Calculated properties

Formula & System & Method & Remark & Equilibrium length of the product's new C-H bond [Å] \\
\hline
H-terminated 4H-SiC(000$\bar{1}$) (one H per surface C atom) & etch step H(g) → H (on the site's own C), with the surface's Si-C (the named bond) parted, which frees CH4 (the first reaction of H• near the C-Si back bond of (*Si)CH3; once the site has reacted with 2 H2), 0.98 nm² surface cell & r2SCAN+rVV10 & on the hexagonally stacked one of this polytype's two terraces & 1.09 \\